Computed values

| formula | symmetry | method | remark | cell volume per atom [Å³ per atom] |
|---|---|---|---|---|
| orthorhombic TiAlCoCu₂ | Cmcm, #63 | MACE-MPA-0 (machine-learned potential) | - | 12.8 |
| Sc4Zr3TiCo8 | Pm-3m | SevenNet-0 (machine-learned potential) | - | 15.5 |
| rhombohedral FrLuS₂ | R3̄m, #166 | HISS | - | 28.5 |
| orthorhombic ordered K₁.₇₅Na₀.₂₅O | Imm2, #44 | optB88-vdW | - | 24.3 |
| orthorhombic Y₂Te₃ | Fddd, #70 | SevenNet-l3i5 (machine-learned potential) | - | 35.7 |
| ullmannite-type IrSbSe | - | DFT-r2SCAN | - | 20.1 |
| rhombohedral K₄ZnSb₂ | R3̄m, #166 | MACE-MPA-0 (machine-learned potential) | - | 43.7 |
| InGa5N6 | C2 | DFT-HSE06 | - | 12.0 |
| orthorhombic MgY₃Pd₂CuAl₂ | Amm2, #38 | DFT-r2SCAN | - | 20.2 |
| trigonal Ti₃NbS₈ | P3̄m1, #164 | GFN1-xTB (tight binding) | doubtful: it relaxed to a cell whose proportions differ from the given one's by over 8% | 16.6 |
| Sc4PBi3 | Cmmm | PET-MAD-S 1.6 (machine-learned potential) | - | 24.9 |
| cubic ScHfZn₂ | Fm3̄m, #225 | DFT-r2SCAN | - | 18.0 |
| Y3Cu3AlIn2 | Amm2 | DFT-PBEsol | - | 19.7 |
| CsKCd2P2 | P-3m1 | DFT-r2SCAN | - | 30.2 |
| hexagonal Ti₃Ru₂Sn₃ | P6̄2m, #189 | DFT-r2SCAN | - | 17.7 |
| Cu4Zn2SiGeSe8 | Amm2 | DFT-r2SCAN | - | 21.5 |
| hexagonal Ba₂PbBr₃I₃ | P6̄2m, #189 | r2SCAN-L | - | 35.6 |
| La3SO3 | R-3 | DFT-HSE06 | - | 20.9 |
| tetragonal CaRh₂Ge₂ | I4/mmm, #139 | DFT-PBEsol | - | 17.5 |
| tetragonal Li₂AgPSe₄ | I4̄2m, #121 | DFT-HSE06 | - | 23.3 |
| orthorhombic Co₆HfTi₂Si₆ | Fmmm, #69 | SevenNet-0 (machine-learned potential) | - | 13.0 |
| trigonal CaGeSeO₆ | P312, #149 | MACE-MPA-0 (machine-learned potential) | - | 12.1 |
| orthorhombic ordered K₁.₅Rb₀.₅GeI₄ | Amm2, #38 | DFT-HSE06 | - | 44.4 |
| rhombohedral InAlTe₃ | R3m, #160 | vdW-DF3-opt1 | - | 28.3 |